DFT results

Crystal & Symmetry & System & Functional & Result \\
\hline
Ta2Nb2AsN3 & Pmm2 & +0.8% biaxial strain in the (001) plane & DFT (r2SCAN) & longest N bond length in the first coordination shell 2.316 Å; out-of-plane strain ε$_{⊥}$ for the (001) orientation -0.512 % \\
orthorhombic Al$_{2}$B$_{3}$N$_{5}$ & Imm2 & - & DFT (r2SCAN) & longest N bond length in the first coordination shell 1.666 Å \\
monoclinic GaAl$_{3}$N$_{3}$As & Cm & at 2 GPa & DFT (r2SCAN) & longest N bond length in the first coordination shell 2.118 Å; ΔV/V -1.403 % \\
AlBN2 & Pm & +2% uniaxial strain along [100] & r2SCAN+rVV10 & longest N bond length in the first coordination shell 1.608 Å; mean strain normal to the load axis -0.127 % \\